DFT results

crystal  space group  system  method  remark  result
β-Si3N4(0001) with 6.0 OH and 6.0 NH per nm², after replacing 2.0 OH per nm² by Br  -  1.50 nm² cell  r²SCAN+rVV10  the starting surface has a lower form  average Bader charge on added Br atoms coordinated to 1 Si -0.73 e; d(Br-Si), mean for added Br bonded to 1 Si 2.249 Å
ordered Hf₀.₅Zr₀.₅O₂  Pc, #7  Sc_{Hf}-Y_{Zr} pair, polar orthorhombic phase, Hf and Zr in alternate (001) planes, charge -1, spin 1/2, about C1 symmetry, nucleus: Hf with 7 O at 2.03 to 2.26 Å, 4.55 Å from the atom with the most spin  DD-PBE0 on HSE06 geometries  this charge is never the stable one; the isotropic part lacks core polarization  isotropic component of the ¹⁷⁷Hf hyperfine tensor 4.33 MHz; dipolar ¹⁷⁷Hf hyperfine coupling constant T (A∥ = a_iso + 2T) 1.71 MHz
MoOCl₄* → MoOCl₃* + Cl* on H-precovered, Si-terminated Mo₃Si(110) (14.8 H/nm²)  -  cell cross-section 1.35 nm^2  RPBE//rev-vdW-DF2  the saddle has no imaginary mode on a rigid slab; the layer rearranges into a higher form than its reference, and a lower one may exist  transition-state energy relative to that on the clean surface, both referenced to the gas phase 0.66 eV
reaction of H₃O⁺(aq) with the InP model cluster In(OH)₂(H₂O)-PH₂ that hydrolyzes the In–P bond  -  hydrolysis in 1 M etchant with 4 extra explicit solvent waters  B3LYP-D4/C-PCM  this method missed its lab check; the metal has fewer neighbors than in many solids, so may react far more easily than its film; the metal may hold too few waters; ωB97M-V's barriers on metals are below measured ones  free energy difference at 25 °C between the two points that fix the ωB97M-V barrier (upper minus lower) 89.2 kJ/mol
amorphous indium gallium zinc oxide with an atomic ratio of In:Ga:Zn = 2:1:3  -  O atom (bonded to 1 In, 1 Ga and 1 Zn; 2.83 Å from the defect) at an O vacancy holding two H (charge +2; as one H on metal and a hydroxyl; the missing O was bonded to 2 In and 2 Zn; nearest metals In at 2.1 Å, In at 2.2 Å, Zn at 2.6 Å, Zn at 3.1 Å and Zn at 3.2 Å)  r²SCAN  such values missed their lab check; a learned potential made the glass  C_Q(¹⁷O) 5.03 MHz; EFG tensor asymmetry 0.41
bare Mo(110) facet  -  reaction Mo(CO)6 → Mo(CO)5* + CO* (dissociative adsorption), periodic surface cell, 1.12 nm²  r²SCAN+rVV10  this method missed its lab check on barriers; a higher saddle may lie on the way; the saddle covers only a later part of the step; the saddle covers only part of the step  reverse activation barrier Ea(rev) 0.45 eV
h-boron nitride  P6₃/mmc, #194  C_{B}-Si_{B} pair, at the measured lattice, charge +1, spin 1/2, about C1 symmetry, nucleus: Si with 3 N at 1.68 to 1.74 Å, part of the defect and with the most spin  HSE06  the isotropic part lacks core polarization  isotropic hyperfine interaction with the ²⁹Si nucleus -915 MHz; anisotropic ²⁹Si hyperfine constant b (A∥ = a + 2b) -61.8 MHz
Si(110), with one F on each top Si atom  -  etch step Cl2(g) → Cl (on a further Si and its neighbour Si) + Cl (on the site's own Si), with the surface's Si-Si parted (the first reaction of Cl2 near the Si-Si chain bond of (*Si)(*SiF)2SiF), 1.25 nm² cell  r²SCAN+rVV10  so low a frequency is only rough  lower bound for the imaginary wavenumber at the transition state 49 cm-1
4H-silicon carbide  -  Si_{C}-Hᵢ pair, quasi-cubic (k) C site, total magnetic moment 1 μB for q = 0 and 0 μB for q = -1, metastable configuration for q = 0  HISS  one charge is never the lowest (negative U); such values missed their lab check  vertical transition energy for radiative electron capture, initial charge state 0 1.53 eV; optical ionization energy (vertical) for electron detrapping from charge -1 2.31 eV; vertical emission energy for recombination of a valence band hole with the defect in charge state -1 1.37 eV; optical ionization energy (vertical) for hole detrapping from charge 0 2.15 eV
cubic yttria  -  Ge_{Y}-Hf_{Y} pair, charge state -1, total spin 1/2, Y sites with CN = 6 (avg. Y–O 2.28 Å) and CN = 6 (avg. 2.28 Å), point group ≈ C1  DD-PBE0 on HSE06 geometries  -  total spin population on the Ge atoms 0.55 electrons; total spin population on the Hf atoms 0.00 electrons; total spin population on the O atoms 0.29 electrons; total spin population on the Y atoms 0.17 electrons
the aqueous cleavage of the Si-O bond of Si(OSiH3)F2-OSiH3 (a cluster model of SiO2) by water  -  2 further explicit waters, in pure water, associative path  PBE0-D3(BJ)/SMD//B3LYP-D4  this method missed its lab check; the change with temperature is unreliable  log10(k_Eyring/s⁻¹) per bond at 80 °C in pure water 2.6; log10(k_Eyring/s⁻¹) per bond at 160 °C in pure water 2.6
Li migration in bulk fcc Rh  -  -  PBEsol  the same calculation in r2SCAN missed its lab check  activation energy of diffusion, Ea, with any defect formation energy included 3.78 eV
bare CoSi2(111), ending in a Si-Co-Si trilayer  -  ordered monolayer of the amine C12H27N (R-NH2 → RNH2*, R = dodecyl), grafting density 4.1 molecules/nm², 2 per simulation cell  optB88-vdW on rev-vdW-DF2 geometries  not checked against measurements; not every molecule is bonded to the surface  reaction energy per molecule relative to the uncoated surface and gas-phase molecules (negative = favorable) -2.05 eV
R3m-structured InGaZnO₄ with 4.9×10²⁰ Ta atoms per cubic centimeter in place of 4% of its In atoms  -  layered Ga/Zn ordering, periodically repeated neutral impurities, r2SCAN lattice of the pure host crystal, spin-orbit coupling not included  TASK on r²SCAN geometries  not checked against measurements  root-mean-square matrix element for electron scattering by dopants, multiplied by the cell volume, at wavevector transfer 0.50 Å⁻¹ and 0.80 eV from the band edge 31 eV Å³
Ga-Zn-O in the amorphous phase (Ga:Zn at. ratio 1:5)  -  O atom (neighbours Zn at 1.91 Å (which has 4 O), Zn at 1.92 Å (4 O), Zn at 1.92 Å (4 O), Zn at 2.41 Å (4 O); 2.79 Å from the defect) at interstitial H (charge -1; as H on metal; nearest metals Zn at 1.6 Å, Zn at 1.6 Å, Zn at 2.8 Å, Zn at 2.9 Å and Zn at 3.2 Å)  LAK on r²SCAN geometries  such values missed their lab check; a learned potential made the glass; usually not the lowest form at this charge; includes a lasting rearrangement of the glass  C_Q(¹⁷O) 2.09 MHz; EFG tensor asymmetry 0.47
hydroxylated (010) face of beta-Ga₂O₃ bearing 5.8 terminal and 5.8 bridging OH groups per square nanometer  -  O atom (in C2H6GaO3; bonded to O and Ga, and to Ga of the surface) of the adsorbed product of the step O-GaMe2* + O3 → O-GaMe(OOOMe)* (earlier: GaMe3 binds at O-H and loses Me as CH4), at a coverage of 0.73/nm²  PBEsol ΔSCF on r²SCAN+rVV10 geometries  not checked against measurements; the product may have lower forms  O 1s BE shift (reference: O attached to O in O₃ vapor) -4.40 eV
RhAl (rhodium aluminide)  Pm3̄m, #221  rhenium diffusing by the vacancy mechanism, occupying the Al lattice site, associated with a missing Al atom  PBEsol on r²SCAN geometries  not checked against measurements; activation energies built on it missed their lab check  3D migration barrier 3.43 eV; highest transition-state energy among the impurity hops, referenced to the ground-state impurity–vacancy complex 3.43 eV
HfO₂ (hafnia)  Pca2₁, #29  Al_{Hf}-Y_{Hf} pair, charge -1, spin 1/2, about C1 symmetry, nucleus: Hf with 7 O at 2.02 to 2.29 Å, 2.29 Å from the atom with the most spin  HSE06  this charge is never the stable one; the electron may be partly the host's own; the isotropic part lacks core polarization  ¹⁷⁷Hf HFC principal value Aii (lowest in magnitude) -9.32 MHz; principal component of A(¹⁷⁷Hf) with the second-largest magnitude -9.38 MHz; hafnium-177 hyperfine interaction tensor eigenvalue farthest from zero -10.2 MHz
polar orthorhombic (space group No. 29) Hf₀.₅Zr₀.₅O₂ with Mg on 3.12% of cation sites, compensating V_O on 1.56% and uncompensated V_O on 1.56% of O sites  -  stress-free, single Zr₁₆Hf₁₅MgO₆₂ special quasirandom structure, collective polarization reversal through the nonpolar tetragonal intermediate  LDA  the same calculation in r2SCAN+rVV10 missed its lab check; real films switch at far lower fields  intrinsic coercive field from the maximum slope of the switching path, forward 9.0 MV/cm; intrinsic coercive field from the maximum slope of the switching path, backward 10.2 MV/cm
Langmuir–Hinshelwood step Ir(CH₂CHCH₂)(CO)₃* + O* → Ir(CH₂CHCH)(CO)₃* + OH* on the (211) surface of Ir precovered with 7.7 O per nm²  -  cell cross-section 1.82 nm^2  rev-vdW-DF2  this method missed its lab check on clean surfaces' barriers; an adsorbed state may be short-lived; it may split as it lands; only an estimate, as no saddle converged  activation energy relative to the separately adsorbed reactants 1.06 eV
wurtzite aluminum nitride  P6₃mc, #186  Sb_{N}, charge +3, spin 3/2, about C3v symmetry, nucleus: N with 4 Al at 1.83 to 1.92 Å, 3.17 Å from the atom with the most spin, mean of 6 alike  HSE06  the ground state is unsure  smallest-magnitude principal value of the ¹⁴N hyperfine tensor 1.82 MHz; nitrogen-14 hyperfine interaction tensor eigenvalue with the middle absolute value 1.84 MHz; principal ¹⁴N hyperfine coupling constant of largest magnitude 6.45 MHz; part of the ¹⁴N hyperfine constant a_iso due to core-electron spin polarization -1.42 MHz
interstitial hydrogen in amorphous indium gallium magnesium oxide (In:Ga:Mg = 1:1:1)  -  realization no. 6 of the 154-atom cell  HSE06 (relaxed in HSE06)  a learned potential made the glass; the activation energy is too high, to judge by measurements on In-Ga-Zn oxides  Em (long-range, from the deepest site), q = +1 1.31 eV
pre-reaction complex for the gas-phase abstraction reaction RhH(CO)₄ + Br → Rh(CO)₄ + HBr  -  multiplicity: doublet  PBE0-D3(BJ)//ωB97X-D3(BJ)  not checked against measurements  relative enthalpy at 298 K (vs. separated reactants) -73.2 kJ/mol
aqueous-phase reaction of H₂O₂ with the germanium silicate model cluster GeF₃–OSi(OH)₃ that breaks the Ge–O bond but preserves the O–O bond  -  associative attack at 1 molar etchant, with 3 more water molecules included explicitly  PBE0-D3(BJ)/SMD//B3LYP-D4  this method missed its lab check  Gibbs free energy of association of the separated reactants into the reactant complex at 25 °C 13.3 kJ/mol; ΔG for forming the first intermediate, an adduct, from the separate reactants at 25 °C -23.0 kJ/mol; ΔG(separated reactants → transition state 2) for forming the Ge–O bond at 25 °C -3.8 kJ/mol; relative Gibbs energy of the adduct INT2 (25 °C, separated reactants as zero) -27.1 kJ/mol; Gibbs energy ΔG of transition state 3 (involving 2 hydrogen transfers) at 25 °C referenced to the reactants at infinite separation -5.3 kJ/mol; Gibbs free energy of the third intermediate (adduct) relative to the separated reactants at 25 °C -14.5 kJ/mol
AbbA CbbC-stacked GaSe-type Ga₂SeTe bilayer, upper layer Te-Ga-Ga-Se and lower layer Se-Ga-Ga-Te from the bottom  -  sites labeled bottom to top, uppercase for anions and lowercase for cations  LDA  not checked against measurements  calculated band-gap energy 1.0 eV
monoclinic zirconium dioxide  -  Al_{Zr}-C_{O} pair, charge 0, spin 1/2, on the O site with 3 Zr at a mean 2.09 Å, about C1 symmetry, nucleus: O with 1 C at 1.45 Å and 3 Zr at 2.15 to 2.29 Å, 1.45 Å from the atom with the most spin  r²SCAN on HSE06 geometries  this charge is never the stable one; in a test radical the isotropic part was over 25% off the all-electron value  ¹⁷O A_iso -19.8 MHz; anisotropic ¹⁷O hyperfine coupling constant b (A∥ = a + 2b) -12.4 MHz
Nb₂O₅ glass  -  reaction Nb-O + H2S → Nb-SH + H-O of one molecule with one Nb-O bond, site selected as typical, Nb–O distance 2.01 Å, first shell of 5 O for the attacked Nb and 2 Nb for the leaving O, Nb–O–Nb = 141°  PBE0-D3(BJ) on r²SCAN+rVV10 geometries  barely checked against measurements; a learned potential made the glass; probably about 0.2 eV too low, to judge by coupled cluster on molecules; the search is unsure in glasses with a metal; the attacked bond doesn't fully break  ΔE‡ (relative to the separated gas molecule and glass) 0.98 eV
rock salt magnesia  -  Ti_{Mg}, μ_tot(q = +2) = 0 μB, μ_tot(q = +1) = 1 μB  r²SCAN  the carrier changes its orbital on the way; from an extrapolated curve; such barriers missed their lab check, and real ones can be far lower  height of the crossing point above the initial-state minimum in the configuration coordinate diagram, electron capture at q = +2 0.72 eV
RuF₅* + Al* → RuF₄* + AlF* on the Al/Ru-terminated RuAl(110) surface  -  -  harmonic transition-state theory on optB88-vdW//rev-vdW-DF2  the same calculation in rev-vdW-DF2 missed its lab check on barriers  log10 of the forward rate constant in site⁻¹ s⁻¹ at 200 °C and unit coverages 13.0; log10 of the forward rate constant in site⁻¹ s⁻¹ at 300 °C and unit coverages 13.1; log10 of the forward rate constant in site⁻¹ s⁻¹ at 400 °C and unit coverages 13.1; log10 of the site-normalized backward rate constant in s⁻¹ at unit coverages, 300 °C -5.7
short-circuited metal-insulator-metal stack (metal: W(110), insulator: wurtzite Ga₀.₆₇Sc₀.₃₃N(0001))  -  8-cation-plane film, ordering with zigzag chains of the rarer cation, bcc W electrodes strained to the film lattice, single-domain polarization  HSE06 band edges on the r²SCAN+rVV10 line-up  this method missed its lab check; an interface reacted  Schottky barrier for electrons ΦBn (P away from the contact) 1.45 eV; electron barrier Φe at the interface with positive bound polarization charge 2.13 eV; hole SBH at the interface on the tail side of the polarization vector 2.86 eV; p-type SBH (polarization into the interface) 2.18 eV
In₂O₃ in the amorphous phase  -  In atom (bonded to 6 O; 3.13 Å from the defect) at interstitial H (charge -1; as H on metal; nearest metals In at 1.7 Å, In at 3.1 Å, In at 3.1 Å, In at 3.2 Å and In at 3.5 Å)  HSE06 on r²SCAN geometries  such values missed their lab check, which had only other elements; a learned potential made the glass; usually not the lowest form at this charge; includes a lasting rearrangement of the glass  QCC C_Q for In-115 220 MHz
NiSi2  Fm-3m  Os migration by the vacancy mechanism, on Ni's site, paired with a vacancy of Ni  optB86b-vdW on r²SCAN geometries  the same calculation in r2SCAN missed its lab check  diffusion activation energy at constant vacancy concentration 4.09 eV